Simulation summary

NbN (niobium nitride) in P$\bar{6}$m2, No. 187, palladium impurity atoms dissolved, rich limits set by the pure elements or spontaneous vacancies, ignoring other compounds / RPBE on r2SCAN geometries (remark: the same calculation in r2SCAN missed its lab check; this route is in doubt) / equilibrium activation energy for diffusion by the N vacancy mechanism, relative to its most stable site (Nb-rich limit): 6.86 eV / Q (V_N mechanism, equilibrium, N-rich, from the most stable site): 12.59 eV
(110) facet of α-PdCl$_{2}$, reaction Pd(DME)* + 2 Cl* → Pd vacancy + PdCl2(DME)(g) (DME = 1,2-dimethoxyethane) at a top Pd atom (originally bonded to 4 Cl), 1.55 nm² cell / RPBE//r2SCAN+rVV10 (remark: not checked against measurements; a state may be metastable) / etch product desorption energy: 0.11 eV